amorphous In-Zn-O with In:Zn = 5:1, O atom (bonded to 4 In at 2.11 to 2.26 Å), defect-free quenched configuration #2 | r2SCAN with semicore states (remark: such values missed their lab check; a learned potential made the glass; the sign means little, as η is near 1) | electric quadrupole coupling constant C_Q of the O-17 nucleus -2.30 MHz